SrLa2Sn2 (P4/mbm, #127), Sb dopant on a Sn site, 1 in 12 by r2SCAN => density of states within about 0.4 eV of the Fermi level 0.682 states/eV per atom
Ti5Ru4Ga (P4/mmm), Al substituting for Ga, 1 in 4 by PBEsol => density of states within about 0.4 eV of the Fermi level 0.583 states/eV per atom
Zr2Pt3Se10 (P-3m1, #164) by r2SCAN+D3(BJ) => density of states within about 0.4 eV of the Fermi level 0.131 states/eV per atom
Ta6W5Al (C2/m, #12), Re dopant on a W site (site 3 of 3), 1 in 10 by PBEsol => density of states within about 0.4 eV of the Fermi level 0.602 states/eV per atom
USAs (P4/nmm, #129), neutral As interstitial, 24-atom cell by PBEsol => density of states within about 0.4 eV of the Fermi level 1.643 states/eV per atom, spin polarisation near the Fermi level 64.84 %, net spin moment of the cell 15.35 μB, largest spin moment on one atom 1.710 μB
Y5Ge3 (P63/mcm), As substituting for Ge, 1 in 12 by LDA => density of states within about 0.4 eV of the Fermi level 0.670 states/eV per atom
Hf3CP (Cmcm, #63), S dopant on a C site, 1 in 6 by HSE06 => density of states within about 0.4 eV of the Fermi level 0.265 states/eV per atom
La6Sb5Se (C2/m, #12), Y dopant on a La site (site 1 of 2), 1 in 18 by BEEF-vdW => density of states within about 0.4 eV of the Fermi level 0.297 states/eV per atom